NiO8PdV2 (P-3m1, no. 164) by r2SCAN+U → isochoric specific heat at 298 K 0.553 J/(g K)